Computed values

formula  symmetry  case  theory  remark  result
ordered SnS1.5Se0.5  #2  ultrathin sheet, 2L  rVV10  -  calculated band gap 0.9 eV
Zn4Ag3Rh  #123  neutral Zn vacancy defect (v(Zn)) (next to 8 Ag and 6 Zn), 32-site supercell, all Δμ = 0 relative to the elemental phases  mBEEF  doubtful: it includes the strain energy of another functional's geometry  defect formation energy 0.6 eV
ordered Ba0.5Sr0.5Te(11-20)  #160  4.7 Å thin film  r2SCAN+D4  -  valence band maximum below the vacuum level 4.4 eV
VHf4S8Se2  #8  ultrathin sheet, 1L  HISS  -  magnetic moment 0.1 μB/atom